CaLiAs (P6̄m2) was studied in DFT (PBEsol), where its shear modulus (Hill average) equals 29.08 GPa, its Young's modulus (Hill average) equals 71.77 GPa, its elastic constant C11 equals 106.1 GPa, its elastic constant C12 equals 31.47 GPa and its elastic constant C13 equals 7.91 GPa. Within PET-OMat-S (machine-learned potential), Hf₈V₃CrIr₄ (Pm3̄m) is found to have a shear modulus (Hill average) of 65.79 GPa, a Young's modulus (Hill average) of 175.0 GPa, an elastic constant C11 of 259.0 GPa, an elastic constant C12 of 127.5 GPa, an elastic constant C44 of 65.83 GPa and a Poisson's ratio (Hill average) of 0.330. SrMgAl₄ (P6/mmm) (at the lattice parameters of SrMgGa₄) was studied in PET-OMat-S (machine-learned potential), where its shear modulus (Hill average) equals 25.16 GPa, its Young's modulus (Hill average) equals 65.41 GPa, its Poisson's ratio (Hill average) equals 0.300, its longitudinal speed of sound in a polycrystal equals 5.618 km/s, its transverse speed of sound in a polycrystal equals 3.003 km/s and its elastic Debye temperature equals 357.4 K. Within MACE-MPA-0 (machine-learned potential), Zr₅Al₂C₃ (R3̄m) is found to have a shear modulus (Hill average) of 98.99 GPa, a Young's modulus (Hill average) of 244.7 GPa, an elastic constant C11 of 283.1 GPa, an elastic constant C12 of 93.18 GPa, an elastic constant C13 of 86.09 GPa and an elastic constant C33 of 294.9 GPa. lanthanum yttriate (LaYO₃) (Imma) was studied in MACE-MPA-0 (machine-learned potential), where its shear modulus (Hill average) equals 53.04 GPa, its Young's modulus (Hill average) equals 138.7 GPa, its Poisson's ratio (Hill average) equals 0.307, its longitudinal speed of sound in a polycrystal equals 5.740 km/s, its transverse speed of sound in a polycrystal equals 3.027 km/s and its elastic Debye temperature equals 401.3 K. Nb2MoIr (Fm-3m) was studied in PET-OMat-S (machine-learned potential), where its shear modulus (Hill average) equals 78.77 GPa, its Young's modulus (Hill average) equals 212.0 GPa, its elastic constant C11 equals 330.8 GPa, its elastic constant C12 equals 177.4 GPa, its elastic constant C44 equals 80.19 GPa and its Poisson's ratio (Hill average) equals 0.345. Within PET-OMat-S (machine-learned potential), Rb₂Sc₂Bi₂S (I4/mmm) is found to have a shear modulus (Hill average) of 14.64 GPa, a Young's modulus (Hill average) of 36.32 GPa, an elastic constant C11 of 82.71 GPa, an elastic constant C12 of 20.80 GPa, an elastic constant C13 of 5.75 GPa and an elastic constant C33 of 23.43 GPa. SrMg2NiF8 (P2/m) was studied in DFT (PBEsol), where its shear modulus (Hill average) equals 34.04 GPa, its Young's modulus (Hill average) equals 90.48 GPa, its largest spin moment on one atom equals 1.691 μB, its Poisson's ratio (Hill average) equals 0.329, its longitudinal speed of sound in a polycrystal equals 5.966 km/s and its transverse speed of sound in a polycrystal equals 3.011 km/s. Ca₈Cu (Fm3̄m) was studied in DFT (PBEsol), where its shear modulus (Hill average) equals 9.92 GPa, its Young's modulus (Hill average) equals 25.54 GPa, its elastic constant C11 equals 29.18 GPa, its elastic constant C12 equals 15.34 GPa, its elastic constant C44 equals 12.64 GPa and its Poisson's ratio (Hill average) equals 0.287. Within MACE-MPA-0 (machine-learned potential), Cd₃Dy (Fm3̄m) (remark: not the ground state) is found to have a shear modulus (Hill average) of 29.08 GPa, a Young's modulus (Hill average) of 75.03 GPa, an elastic constant C11 of 84.15 GPa, an elastic constant C12 of 47.33 GPa, an elastic constant C44 of 39.51 GPa and a Poisson's ratio (Hill average) of 0.290. Within MACE-MPA-0 (machine-learned potential), NaLu₂NbO₆ (P2₁/c) (remark: doubtful: the cell is unstable against strain in DFT) is found to have a shear modulus (Hill average) of 52.26 GPa, a Young's modulus (Hill average) of 133.5 GPa, a Poisson's ratio (Hill average) of 0.277, a longitudinal speed of sound in a polycrystal of 4.869 km/s, a transverse speed of sound in a polycrystal of 2.703 km/s and an elastic Debye temperature of 380.8 K. Within r2SCAN meta-GGA, RbTlHg2Sb2 (P-3m1) is found to have a shear modulus (Hill average) of 12.76 GPa, a Young's modulus (Hill average) of 32.86 GPa, an elastic constant C11 of 66.02 GPa, an elastic constant C12 of 37.68 GPa, an elastic constant C13 of 13.37 GPa and an elastic constant C33 of 21.79 GPa. BaAl₂Ti₂O₈ (P3̄) was studied in rigid-ion Morse (force field), where its shear modulus (Hill average) equals 30.73 GPa, its Young's modulus (Hill average) equals 79.78 GPa, its elastic constant C11 equals 126.4 GPa, its elastic constant C12 equals 56.94 GPa, its elastic constant C13 equals 35.80 GPa and its elastic constant C33 equals 95.07 GPa. Within GFN1-xTB (tight binding), NiCu₆ (R3̄) is found to have a shear modulus (Hill average) of 19.73 GPa, a Young's modulus (Hill average) of 54.40 GPa, an elastic constant C11 of 105.3 GPa, an elastic constant C12 of 61.57 GPa, an elastic constant C13 of 57.52 GPa and an elastic constant C33 of 110.4 GPa. Si₃O₄ (Pbam) was studied in r2SCAN meta-GGA, where its shear modulus (Hill average) equals 122.1 GPa, its Young's modulus (Hill average) equals 294.2 GPa, its Poisson's ratio (Hill average) equals 0.205, its longitudinal speed of sound in a polycrystal equals 9.658 km/s, its transverse speed of sound in a polycrystal equals 5.885 km/s and its elastic Debye temperature equals 899.1 K. TiNbV2N4 (P4/mmm) was studied in PET-OMat-S (machine-learned potential), where its shear modulus (Hill average) equals 139.6 GPa, its Young's modulus (Hill average) equals 358.6 GPa, its elastic constant C11 equals 456.7 GPa, its elastic constant C12 equals 245.7 GPa, its elastic constant C13 equals 128.0 GPa and its elastic constant C33 equals 585.4 GPa. Within DFT (PBEsol), Mn₂SnSe₄ (I4̄2m) (at the lattice parameters of Mn₂GeSe₄) is found to have a shear modulus (Hill average) of 15.00 GPa, a Young's modulus (Hill average) of 39.57 GPa, a largest spin moment on one atom of 3.838 μB, a Poisson's ratio (Hill average) of 0.319 and a longitudinal speed of sound in a polycrystal of 3.228 km/s. C₄H₁₄Br₂CoN₂O₆ (P2₁/c) was studied in PET-OMat-S (machine-learned potential), where its shear modulus (Hill average) equals 8.02 GPa, its Young's modulus (Hill average) equals 20.71 GPa, its Poisson's ratio (Hill average) equals 0.291, its longitudinal speed of sound in a polycrystal equals 3.694 km/s, its transverse speed of sound in a polycrystal equals 2.006 km/s and its elastic Debye temperature equals 294.1 K. Within PET-OMat-S (machine-learned potential), VNbO₄ (P2₁/m) is found to have a shear modulus (Hill average) of 23.46 GPa, a Young's modulus (Hill average) of 64.98 GPa, a Poisson's ratio (Hill average) of 0.385, a longitudinal speed of sound in a polycrystal of 6.455 km/s, a transverse speed of sound in a polycrystal of 2.790 km/s and an elastic Debye temperature of 351.1 K. Within PET-OMat-S (machine-learned potential), Hf4CoCu3 (Pmm2) is found to have a shear modulus (Hill average) of 31.41 GPa, a Young's modulus (Hill average) of 87.25 GPa, a Poisson's ratio (Hill average) of 0.389, a longitudinal speed of sound in a polycrystal of 3.809 km/s, a transverse speed of sound in a polycrystal of 1.624 km/s and an elastic Debye temperature of 213.4 K. Within EAM (force field), Co₂Pt₂Cu₃ (C2/m) is found to have a shear modulus (Hill average) of 50.61 GPa, a Young's modulus (Hill average) of 138.1 GPa, a Poisson's ratio (Hill average) of 0.364, a longitudinal speed of sound in a polycrystal of 4.154 km/s, a transverse speed of sound in a polycrystal of 1.921 km/s and an elastic Debye temperature of 280.7 K. Within MACE-MPA-0+D3(BJ) (machine-learned potential), Ba2Ca2AsBiS (I4mm) is found to have a shear modulus (Hill average) of 17.80 GPa, a Young's modulus (Hill average) of 45.83 GPa, an elastic constant C11 of 87.19 GPa, an elastic constant C12 of 14.98 GPa, an elastic constant C13 of 10.20 GPa and an elastic constant C33 of 78.83 GPa. HgInAsSe (R3m) was studied in PET-OMat-S (machine-learned potential), where its shear modulus (Hill average) equals 19.42 GPa, its Young's modulus (Hill average) equals 50.72 GPa, its elastic constant C11 equals 71.29 GPa, its elastic constant C12 equals 28.14 GPa, its elastic constant C13 equals 27.30 GPa and its elastic constant C33 equals 84.33 GPa. Within MACE-MPA-0 (machine-learned potential), Sc3BiO (Pm-3m) (remark: doubtful: the cell is unstable against strain in DFT) is found to have a shear modulus (Hill average) of 36.87 GPa, a Young's modulus (Hill average) of 97.95 GPa, an elastic constant C11 of 130.0 GPa, an elastic constant C12 of 77.62 GPa, an elastic constant C44 of 46.38 GPa and a Poisson's ratio (Hill average) of 0.328.